Calculated properties

We ran revTPSS on the (110) surface of NaSi2N3 [Cmc21] (14.3 Å film) and found that its electron affinity is 1.11 eV.
We ran DFT-PBE on the (010) facet of W$_{5}$Mo [Cmmm] (thickness t = 4.5 Å) and found that its nearest-neighbor distance averaged over all atoms is 2.602 Å, its slab thickness between the outermost nuclei is 2.091 Å and its minimum distance between any two atoms is 2.569 Å.